First-principles data

| Formula | Symmetry | Case | Method | Remark | Result |
|---|---|---|---|---|---|
| tetragonal GaAl2P2Sb | I-4m2 | - | PBEsol | - | elastic constant C13 53.76 GPa; elastic constant C33 110.5 GPa; elastic constant C44 48.55 GPa; Poisson's ratio (Hill average) 0.269; Vickers hardness (empirical estimate) 5.987 GPa; longitudinal speed of sound in a polycrystal 5.814 km/s |
| cubic TiRuAl2 | Fm-3m | at the lattice parameters of TiAgAl2 | HSE06 | - | net magnetic moment 0.09 μB per atom |
| Sc5AlN6 | Pmmm | - | SCAN | doubtful: it includes the strain energy of another functional's geometry | formation energy -2.04 eV per atom |
| Sc2SSe2 | Immm | +3% biaxial strain in the (001) plane | r²SCAN | - | energy relative to the unstrained cell 19.10 meV/atom; mean in-plane stress, positive in tension 4.283 GPa |
| monoclinic Cd4MgBeS2Se4 | Cm | - | PBEsol | - | volume 24.6 Å³ per atom |
| orthorhombic Y2ScInN4 | Cmmm | - | HSE06 | - | calculated smallest direct gap 1.908 eV |
| orthorhombic Ba4SeTe3 | Cmmm | - | SevenNet-0 (machine-learned potential) | - | lowest optical phonon at the zone centre (negative if imaginary) -68.80 cm⁻¹ |
| monoclinic Ag2Fe2SeTe3 | C2 | - | HISS | not the ground state | calculated band gap 0.00 eV |